DFT results

- MnAlAsSe (Pmm2, no. 25), temperature: 300: DFT (r2SCAN) (remark: without scattering by spins) lattice thermal conductivity in its best direction at 300 K by the Boltzmann equation in r2SCAN 11.49 W/(m K), mean lattice thermal conductivity with one isotope of each element at 300 K by the Boltzmann equation in r2SCAN 8.43 W/(m K), lattice thermal conductivity along a at 300 K by the Boltzmann equation in r2SCAN 11.49 W/(m K), lattice thermal conductivity along b at 300 K by the Boltzmann equation in r2SCAN 4.87 W/(m K), lattice thermal conductivity along c at 300 K by the Boltzmann equation in r2SCAN 8.72 W/(m K)
- Be6GeO8 (I-42m, no. 121), temperature: 300: DFT (r2SCAN) lattice thermal conductivity in its best direction at 300 K by the Boltzmann equation in r2SCAN 76.86 W/(m K), mean lattice thermal conductivity with one isotope of each element at 300 K by the Boltzmann equation in r2SCAN 73.50 W/(m K), share of the heat-carrying phonons' scattering that is by four-phonon collisions at 300 K by the Boltzmann equation in r2SCAN 1.9 %, free path beyond which half of the heat is carried at 300 K by the Boltzmann equation in r2SCAN 140.2 nm, lattice thermal conductivity along a at 300 K by the Boltzmann equation in r2SCAN 76.86 W/(m K), lattice thermal conductivity along b at 300 K by the Boltzmann equation in r2SCAN 76.86 W/(m K)
- GeTe2 (Fdd2, no. 43): DFT (r2SCAN) lattice thermal conductivity in its best direction at 300 K by the Boltzmann equation in r2SCAN 0.27 W/(m K)
- ZnSiSb2 (I-42d, no. 122), temperature: 300: DFT (r2SCAN) lattice thermal conductivity in its best direction at 300 K by the Boltzmann equation in r2SCAN 20.89 W/(m K), mean lattice thermal conductivity with one isotope of each element at 300 K by the Boltzmann equation in r2SCAN 21.06 W/(m K), share of the heat-carrying phonons' scattering that is by four-phonon collisions at 300 K by the Boltzmann equation in r2SCAN 13.4 %, free path beyond which half of the heat is carried at 300 K by the Boltzmann equation in r2SCAN 407.0 nm, lattice thermal conductivity along a at 300 K by the Boltzmann equation in r2SCAN 20.89 W/(m K), lattice thermal conductivity along b at 300 K by the Boltzmann equation in r2SCAN 20.89 W/(m K)
- MgBeSe2 (I-42d, no. 122), temperature: 300: r²SCAN+rVV10 lattice thermal conductivity in its best direction at 300 K by the Boltzmann equation in r2SCAN 19.29 W/(m K), mean lattice thermal conductivity with one isotope of each element at 300 K by the Boltzmann equation in r2SCAN 20.34 W/(m K), share of the heat-carrying phonons' scattering that is by four-phonon collisions at 300 K by the Boltzmann equation in r2SCAN 7.8 %, free path beyond which half of the heat is carried at 300 K by the Boltzmann equation in r2SCAN 108.1 nm, lattice thermal conductivity along a at 300 K by the Boltzmann equation in r2SCAN 19.29 W/(m K), lattice thermal conductivity along b at 300 K by the Boltzmann equation in r2SCAN 19.29 W/(m K)
- Li6MgCl8 (P-42m, no. 111), temperature: 300: DFT (r2SCAN) lattice thermal conductivity in its best direction at 300 K by the Boltzmann equation in r2SCAN 3.46 W/(m K), mean lattice thermal conductivity with one isotope of each element at 300 K by the Boltzmann equation in r2SCAN 3.50 W/(m K), share of the heat-carrying phonons' scattering that is by four-phonon collisions at 300 K by the Boltzmann equation in r2SCAN 19.0 %, free path beyond which half of the heat is carried at 300 K by the Boltzmann equation in r2SCAN 15.0 nm, lattice thermal conductivity along a at 300 K by the Boltzmann equation in r2SCAN 3.40 W/(m K), lattice thermal conductivity along b at 300 K by the Boltzmann equation in r2SCAN 3.40 W/(m K)
- Pb2O3 (P2_1/c, no. 14): DFT (r2SCAN) lattice thermal conductivity in its best direction at 300 K by the Boltzmann equation in r2SCAN 2.14 W/(m K)
- Be4As2Te (I-4m2, no. 119), temperature: 300: DFT (r2SCAN) lattice thermal conductivity in its best direction at 300 K by the Boltzmann equation in r2SCAN 22.28 W/(m K), mean lattice thermal conductivity with one isotope of each element at 300 K by the Boltzmann equation in r2SCAN 19.16 W/(m K), share of the heat-carrying phonons' scattering that is by four-phonon collisions at 300 K by the Boltzmann equation in r2SCAN 14.5 %, free path beyond which half of the heat is carried at 300 K by the Boltzmann equation in r2SCAN 51.4 nm, lattice thermal conductivity along a at 300 K by the Boltzmann equation in r2SCAN 22.28 W/(m K), lattice thermal conductivity along b at 300 K by the Boltzmann equation in r2SCAN 22.28 W/(m K)